DFT results

Q: What does TM give for Y4CN (Imma) (remark: doubtful: it includes the strain energy of another functional's geometry)?
A: The formation energy is -0.79 eV/atom.

Q: What does hybrid DFT (HSE06) give for the (010) facet of Ag2HgGeS3Se (Cm) (film thickness 11.9 Å)?
A: The surface energy is 0.27 J/m2.

Q: What does DFT (r2SCAN) give for Li substituting for Ag in Sc4AgCu2Ga (R-3m) (1 in 4)?
A: The lattice constant a is 4.678 Å, the lattice constant c is 23.01 Å, the mean distance from the doped site to its 8 nearest neighbours is 2.878 Å and the change in volume per atom is -0.100 %.

Q: What does hybrid DFT (HSE06) give for ordered Ba0.5Sr1.5NiH4 (Amm2)?
A: The energy of mixing from Sr2NiH4 and Ba2NiH4 in the I4/mmm structure is 6.900 meV/atom.